First-principles data

LiBSe2 (I-42d) by DFT-LDA -> calculated direct band gap 2.049 eV
ZnAlBO4 (No. 82) by SevenNet-0 (machine-learned potential) -> ΔEf -2.40 eV/atom
Au2HgSiTe4 (I-42m) by DFT (r2SCAN) (remark: without LO-TO splitting) -> highest-frequency Γ mode without LO–TO splitting 326 1/cm
Mg2CdHgSSe3 (No. 38) by DFT (r2SCAN) -> hole effective mass (harmonic mean over directions) 0.381 m₀, frequency of the highest optical mode at Γ in the computed cell 325.2 1/cm, Cd3HgSSe3–Mg3HgSSe3 mixing energy (Amm2 endmembers as reference) -1.527 meV/atom
SbN2SeS (No. 12) by HSE06+D3(BJ) -> volume per atom 23.4 Å^3/atom
Cs5AuS2Se (No. 123) by DFT (r2SCAN) -> hole effective mass (harmonic mean over directions) 1.386 m₀, frequency of the highest optical mode at Γ in the computed cell 365.9 1/cm
perovskite strontium ferrate(IV), (110) plane strained biaxially by +3% by hybrid DFT (HSE06) -> min. optical phonon freq. at Γ (imag. as negative) 121.0 1/cm
Li2RaGeSe4 (I-42m), -1.6% biaxial strain in the (001) plane by B3PW91 -> calculated band gap 2.85 eV